Simulation summary

formula	symmetry	case	method	formation energy E_f [eV]
CsCu₄Se₃	P4/mmm	neutral vacant Cs site (Va_{Cs}), 32 atoms per supercell, pure elements as reference	DFT-r2SCAN	2.50